α-quartz SiO2(0001) with 9.7 geminal silanols per nm², C atom (in CH2O; bonded to 2 H and O, and to O of the surface) of reacted HCHO (turned into CH3O2 (with OH from the slab, on Si)), coverage 0.70 per nm² / HSE06 ΔSCF on r2SCAN+rVV10 geometries (remark: its lab check passed, but had no case like this; other products may be lower) / core-level C 1s binding energy (from the vacuum level of the adsorbate-free surface, calibrated to one measured line): 293.93 eV
gaseous 1-methoxy-2-methyl-2-propanol (Hmmp), C atom (bonded to 3 H and O), isolated-molecule calculation / r2SCAN ΔSCF on r2SCAN+rVV10 geometries / core-level C 1s binding energy (from the vacuum level, calibrated to one measured line): 292.32 eV / core-level C 1s binding-energy shift (relative to C bonded to 4 H in gaseous CH4): 1.47 eV / initial-state part of the C 1s shift (relative to C bonded to 4 H in gaseous CH4): 1.90 eV / final-state (screening) part of the C 1s shift (relative to C bonded to 4 H in gaseous CH4): -0.43 eV
clean monoclinic HfO2(-111) surface, C atom (in C3H8N; bonded to 3 H and N) of the adsorbed product of the step Hf(NEtMe)4 → Hf(NEtMe)3* + NEtMe*, at a coverage of 0.76/nm² / HSE06 ΔSCF on r2SCAN+rVV10 geometries (remark: its lab check passed, but had no case like this; the product may have lower forms) / core-level C 1s binding energy (from the vacuum level of the adsorbate-free surface, calibrated to one measured line): 290.10 eV
gaseous trimethoxo(pentamethylcyclopentadienyl)titanium (Ti(C5Me5)(OMe)3), C atom (bonded to 3 C and Ti; one of 5 alike), isolated molecule / r2SCAN ΔSCF on r2SCAN+rVV10 geometries / core-level C 1s binding energy (from the vacuum level, calibrated to one measured line): 289.59 eV / core-level C 1s binding-energy shift (relative to C bonded to 4 H in gaseous CH4): -1.25 eV / initial-state part of the C 1s shift (relative to C bonded to 4 H in gaseous CH4): 0.72 eV / final-state (screening) part of the C 1s shift (relative to C bonded to 4 H in gaseous CH4): -1.97 eV
amorphous Al2O3 surface at a coverage of 7.2 F atoms per nm², C atom (bonded to H and 3 F) of intact adsorbed CHF3, at a coverage of 0.90/nm² / PBEsol ΔSCF on r2SCAN+rVV10 geometries (remark: its lab check passed, but had no case like this; one small patch, and a learned potential made the glass; the surface is metastable, as it has a lower form; less sure, as electrons probably drifted into a level that the hole pulls down) / core-level C 1s binding energy (from the vacuum level of the adsorbate-free surface, calibrated to one measured line): 298.98 eV
Mo(110) slab with a p(2×1) array of O adatoms in threefold-coordinated hollows (½ monolayer), C atom (in C2H6N; bonded to 3 H and N; one of 2 alike) of reacted ZrCp(NMe2)3 (split into C9H17N2Zr (on Mo and O) and C2H6N (on Mo)), at a coverage of 0.89/nm² / r2SCAN ΔSCF on r2SCAN+rVV10 geometries (remark: its lab check passed, but had no case like this; other products may be lower) / core-level C 1s binding energy (from the Fermi level, calibrated to one measured line): 285.29 eV
bare (0001)-oriented ruthenium surface, C atom (bonded to 3 H and N; one of 2 alike) of intact adsorbed HNMe2, at a coverage of 0.99/nm² / PBEsol ΔSCF on r2SCAN+rVV10 geometries (remark: its lab check passed, but had no case like this) / core-level C 1s binding energy (from the Fermi level, calibrated to one measured line): 285.44 eV
gaseous (1,5-cyclooctadiene)(ethylcyclopentadienyl)iridium (Ir(EtCp)(cod)), C atom (bonded to 2 H and 2 C; C-C 1.50 to 1.52 Å), isolated-molecule calculation / RPBE ΔSCF on r2SCAN+rVV10 geometries (remark: its lab check passed, but lacked some of these elements) / core-level C 1s binding energy (from the vacuum level, calibrated to one measured line): 290.56 eV / core-level C 1s binding-energy shift (relative to C bonded to 4 H in gaseous CH4): -0.28 eV
gaseous pyrrole, C atom (bonded to H and 2 C; one of 2 alike), isolated-molecule calculation / RPBE ΔSCF on r2SCAN+rVV10 geometries / core-level C 1s binding energy (from the vacuum level, calibrated to one measured line): 289.81 eV / core-level C 1s binding-energy shift (relative to C bonded to 4 H in gaseous CH4): -1.03 eV
gaseous (2,4-dimethylpentadienyl)(ethylcyclopentadienyl)ruthenium (Ru(EtCp)(dmpd)), C atom (bonded to 3 H and C; C-C 1.50 Å; one of 2 alike), isolated-molecule calculation / HSE06 ΔSCF on r2SCAN+rVV10 geometries (remark: its lab check passed, but lacked some of these elements) / core-level C 1s binding energy (from the vacuum level, calibrated to one measured line): 290.29 eV / core-level C 1s binding-energy shift (relative to C bonded to 4 H in gaseous CH4): -0.55 eV
amorphous InGaZnO4 surface at a coverage of 6.9 OH per nm², C atom (bonded to 2 H and C, and to O of the surface) of intact adsorbed C2H4, at a coverage of 0.86/nm² / HSE06 ΔSCF on r2SCAN+rVV10 geometries (remark: its lab check passed, but had no case like this; one small patch, and a learned potential made the glass; the surface is metastable, as it has a lower form; a bond of the surface opens) / core-level C 1s binding energy (from the vacuum level of the adsorbate-free surface, calibrated to one measured line): 291.14 eV
bare (0001) β-Si3N4, C atom (in C4H11NSi; bonded to 3 H and N; C-N 1.50 Å) of reacted SiMe3(NMe2) (split into C4H11NSi (on N and Si), H (on N) and CH3 (on Si)), at a coverage of 0.67/nm² / HSE06 ΔSCF on r2SCAN+rVV10 geometries (remark: its lab check passed, but had no case like this; the surface is metastable, as it has a lower form; other products may be lower) / core-level C 1s binding energy (from the vacuum level of the adsorbate-free surface, calibrated to one measured line): 292.62 eV
clean (100) surface of silicon with p(2×2) ordering of buckled dimers, C atom (bonded to H and 2 C, and to Si of the surface) of intact adsorbed Pt(MeCp)Me3, at a coverage of 0.85/nm² / r2SCAN ΔSCF on r2SCAN+rVV10 geometries (remark: its lab check passed, but had no case like this; partly dissociated, with a bond stretched by over 18%; at best metastable, as a reacted form is lower) / core-level C 1s binding energy (from the vacuum level of the adsorbate-free surface, calibrated to one measured line): 289.51 eV
bare (111)-oriented iridium surface, C atom (bonded to 3 H and Al, and to Ir of the surface) of intact adsorbed AlMeCl2, at a coverage of 0.98/nm² / PBEsol ΔSCF on r2SCAN+rVV10 geometries (remark: its lab check passed, but had no case like this) / core-level C 1s binding energy (from the Fermi level, calibrated to one measured line): 283.65 eV
clean (110)-oriented RuAl surface, C atom (in CH3; bonded to 3 H, and to Al and 2 Ru of the surface) of reacted GaMe3 (split into CH3Ga (on Ru), CH3 (on Ru) and CH3 (on Al and Ru)), at a coverage of 1.00/nm² / PBEsol ΔSCF on r2SCAN+rVV10 geometries (remark: its lab check passed, but had no case like this; other products may be lower) / core-level C 1s binding energy (from the Fermi level, calibrated to one measured line): 284.27 eV
bare (001) surface of C54-TiSi2, C atom (bonded to 3 H and O) of intact adsorbed MeOH, at a coverage of 0.64/nm² / PBEsol ΔSCF on r2SCAN+rVV10 geometries (remark: its lab check passed, but had no case like this; the thin slab distorts; the surface is metastable, as it has a lower form) / core-level C 1s binding energy (from the Fermi level, calibrated to one measured line): 287.20 eV
ZrO2(-111) (monoclinic, hydroxylated, bridging OH at 4.5 nm⁻²), C atom (in C7H12HfNO; bonded to 3 H and N; one of 2 alike) of the adsorbed product of the step O-Hf(C5H5)(NMe2)2* + H2O → O-Hf(C5H5)(NMe2)(OH)* + HNMe2 (earlier: HfCp(NMe2)3 binds at O-H and loses NMe2 as HNMe2), at a coverage of 0.75/nm² / HSE06 ΔSCF on r2SCAN+rVV10 geometries (remark: its lab check passed, but had no case like this; the product may have lower forms) / core-level C 1s binding energy (from the vacuum level of the adsorbate-free surface, calibrated to one measured line): 290.25 eV
gaseous triisopropoxyborane (B(OiPr)3), C atom (bonded to H, O and 2 C; one of 3 alike), isolated-molecule calculation / HSE06 ΔSCF on r2SCAN+rVV10 geometries / core-level C 1s binding energy (from the vacuum level, calibrated to one measured line): 291.97 eV / core-level C 1s binding-energy shift (relative to C bonded to 4 H in gaseous CH4): 1.13 eV
clean (100)-oriented TiN surface, C atom (bonded to 2 C, and to Ti of the surface; one of 2 alike) of intact adsorbed 3-hexyne, at a coverage of 0.86/nm² / PBEsol ΔSCF on r2SCAN+rVV10 geometries (remark: its lab check passed, but had no case like this; a bond of the surface opens) / core-level C 1s binding energy (from the Fermi level, calibrated to one measured line): 283.30 eV
bare NiSi(010), in the setting Pnma, whose b is the shortest axis, C atom (bonded to 2 O, and to Si of the surface) of intact adsorbed CO2, coverage 0.89 per nm² / PBEsol ΔSCF on r2SCAN+rVV10 geometries (remark: its lab check passed, but had no case like this; the thin slab distorts; the surface is metastable, as it has a lower form) / core-level C 1s binding energy (from the Fermi level, calibrated to one measured line): 286.57 eV
bare (110)-oriented tungsten surface, C atom (bonded to H, 2 C and Ru; C-C 1.41 to 1.43 Å, C-Ru 2.32 Å; one of 2 alike) of intact adsorbed Ru(EtCp)2, at a coverage of 0.88/nm² / PBEsol ΔSCF on r2SCAN+rVV10 geometries (remark: its lab check passed, but had no case like this; partly dissociated, with a bond stretched by over 18%) / core-level C 1s binding energy (from the Fermi level, calibrated to one measured line): 284.64 eV
hydroxylated anatase TiO2(001) at a terminal OH coverage of 4.7 nm⁻², C atom (in C6H15O3Ti; bonded to 3 H and C; one of 4 alike) of the adsorbed product of the step O-Ti(OiPr)3* + H2O → O-Ti(OH)(OiPr)2* + iPrOH (earlier: Ti(OiPr)4 binds at O-H and loses OiPr as iPrOH), at a coverage of 0.78/nm² / HSE06 ΔSCF on r2SCAN+rVV10 geometries (remark: its lab check passed, but had no case like this; the real surface's full reconstruction is left out; the product may have lower forms) / core-level C 1s binding energy (from the vacuum level of the adsorbate-free surface, calibrated to one measured line): 289.99 eV
gaseous butanol (BuOH), C atom (bonded to 2 H and 2 C; C-C 1.52 Å), isolated molecule / PBEsol ΔSCF on r2SCAN+rVV10 geometries / core-level C 1s binding energy (from the vacuum level, calibrated to one measured line): 290.46 eV / core-level C 1s binding-energy shift (relative to C bonded to 4 H in gaseous CH4): -0.38 eV
bare CoSi2(111) slab whose topmost trilayer is Si–Co–Si, C atom (bonded to 3 H and N; one of 3 alike) of intact adsorbed NMe3, at a coverage of 0.91/nm² / r2SCAN ΔSCF on r2SCAN+rVV10 geometries (remark: its lab check passed, but had no case like this) / core-level C 1s binding energy (from the Fermi level, calibrated to one measured line): 285.79 eV